crystal	space group	system	theory	remark	result
wz-AlN:Zn,Sn with 12.5% Zn and 12.5% Sn as percentages of all cation sites	-	fully relaxed, single Al$_{36}$Zn$_6$Sn$_6$N$_{48}$ SQS	r2SCAN+rVV10	this method missed its lab check	optical permittivity perpendicular to c 4.78; optical permittivity along c 5.04
otherwise H-covered 3C-SiC(001)-2×1	-	band of the bend of CH bonded to C and Si (the higher in wavenumber of 2 such; one mode per cell) at the reacting site after the step C2H2(g) → C2H2* (at the two atoms of one dimer (bare Si and bare Si)), supercell cross-section 1.5 nm²	PBEsol	not checked against measurements; the product may have lower forms; rough, from few k-points	infrared intensity (per cell, summed over both in-plane directions) 26 km/mol
β-Si$_3$N$_4$	P6$_3$/m	Sb on the Si site, charge 0, spin 1/2, about Cs symmetry, nucleus: Si with 4 N at 1.71 to 1.74 Å, 5.89 Å from the atom with the most spin, mean of 2 alike	r2SCAN on HSE06 geometries	this charge is never the stable one	net spin on the atom (in its Voronoi cell) 0.003 electrons
amorphous In-Ga-Zn oxide (In:Ga:Zn = 1:2:1)	-	H atom (neighbours Zn at 1.64 Å (which has 3 O), Zn at 1.73 Å (3 O); nearest O at 2.76 and 2.88 Å) at an O vacancy holding one H (charge 0; as H on metal; the missing O was bonded to 1 In and 2 Zn; nearest metals Zn at 1.8 Å, Zn at 1.8 Å, In at 2.6 Å, Ga at 3.3 Å and Ga at 3.7 Å)	LAK on r2SCAN geometries	not checked against measurements; a learned potential made the glass; this form is never the stable one in HSE06	isotropic ¹H hyperfine coupling 40.7 MHz; principal ¹H hyperfine value (smallest in size) 36.4 MHz; principal ¹H hyperfine value (middle in size) 37.0 MHz; principal ¹H hyperfine value (largest in size) 48.5 MHz
gas-phase abstraction Ni(tmeda)Cl2 + CH3 → Ni(tmeda)Cl + CH3Cl	-	tmeda: tetramethylethylenediamine	ωB97X-D3(BJ)	-	reaction entropy at 298 K and 1 bar 16.6 J/(mol K); zero-point contribution to the reaction enthalpy 14.1 kJ/mol
(CH3)2NNH2* dissociation into N(CH3)2* and NH2* on Mo(110)	-	-	harmonic transition-state theory on optB88-vdW//rev-vdW-DF2	the same calculation in rev-vdW-DF2 missed its lab check on barriers	log10 of the forward rate constant in s⁻¹ (200 °C) 11.3; log10 of the forward rate constant in s⁻¹ (300 °C) 11.7; log10 of the forward rate constant in s⁻¹ (400 °C) 12.0; log10 of the backward rate constant in s⁻¹ (300 °C, per site at unit coverages) -10.5; log10 of the reaction probability per collision from the gas (300 °C) 0.0
single Ir adatom at an Al-substituted B-type step of Ir(111), with every second edge atom replaced by Al	-	-	r2SCAN+rVV10	this method missed its lab check on barriers; the adatom is metastable, as it's lower once it enters or rearranges the surface; the added element's arrangement is assumed	hopping barrier on the upper terrace 0.308 eV; hopping barrier along the step's foot 0.868 eV; Ehrlich-Schwoebel barrier by a hop (descent saddle less terrace saddle) 0.103 eV; Ehrlich-Schwoebel barrier by exchange (descent saddle less terrace saddle) -0.647 eV
gaseous Ru(CO)(N2)	-	name: carbonyl(dinitrogen)ruthenium	ωB97X-D3(BJ)	-	zero-point energy 0.432 eV; lowest harmonic wavenumber 62 cm-1; highest harmonic wavenumber 2407 cm-1